Calculated properties

At the HLE17 level, As4Se7 [P-1, #2] shows a density of electronic states g(E) within roughly 0.4 eV on either side of the Fermi level of 0.308 states/eV per atom.